HfNi12Al3 [P4/mmm] / r2SCAN meta-GGA / electronic density of states near the Fermi level (within about 0.4 eV): 0.573 states/eV per atom / spin polarization around the Fermi energy: -46.11 % / highest spin magnetic moment among all atomic sites: 0.360 μB
Hf2Zr3C2N3 [Cm] / DFT (PBEsol) / electronic density of states near the Fermi level (within about 0.4 eV): 0.235 states/eV per atom
SrAuF4 [I4/mcm], Cl_F, 1 in 16 / HISS / electronic density of states near the Fermi level (within about 0.4 eV): 0.438 states/eV per atom
Ir3Si [I4/mcm], In_Ir (13-fold site), 1 in 24 / HSE06 hybrid DFT / electronic density of states near the Fermi level (within about 0.4 eV): 0.359 states/eV per atom
La5GaSe4 [I4/m], N_Se, 1 in 12 / r2SCAN meta-GGA / electronic density of states near the Fermi level (within about 0.4 eV): 0.414 states/eV per atom
Ge2Si13C [Cm], neutral V_Si (site 10 of 13), 32-atom cell / GFN1-xTB (tight binding) (remark: doubtful: a label or description may not fit the structure that was computed) / electronic density of states near the Fermi level (within about 0.4 eV): 0.288 states/eV per atom
Pt7Cu [Fm-3m], Sb_Cu, 1 in 4 / HSE06 hybrid DFT (remark: doubtful) / electronic density of states near the Fermi level (within about 0.4 eV): 0.837 states/eV per atom
BaPdAg [P-6m2], Pt_Ag, 1 in 12 / BEEF-vdW / electronic density of states near the Fermi level (within about 0.4 eV): 0.375 states/eV per atom
Zr3Co2In3 [P31m] / HSE06 hybrid DFT / electronic density of states near the Fermi level (within about 0.4 eV): 0.362 states/eV per atom
Co2B [I4/mcm], Ti substituting for Co, 1 in 16 / DFT (PBEsol) / electronic density of states near the Fermi level (within about 0.4 eV): 0.987 states/eV per atom / spin polarization around the Fermi energy: -38.63 % / net spin magnetic moment per cell: 11.07 μB / highest spin magnetic moment among all atomic sites: 1.308 μB
L10 VIr [P4/mmm], Li_V, 1 in 16 / MS1 / electronic density of states near the Fermi level (within about 0.4 eV): 0.979 states/eV per atom
Sc3Pd2Al3Si [P31m], Ag_Pd, 1 in 12 / DFT (PBEsol) / electronic density of states near the Fermi level (within about 0.4 eV): 0.498 states/eV per atom